Computed values

Q: What does DFT (r2SCAN) give for V2WTa3C6 in P-6 (remark: doubtful: it includes the strain energy of another functional's geometry)?
A: The alloy formation enthalpy from the P-6 parent compounds VTaC$_2$ and WTaC$_2$ is 3.144 meV/atom.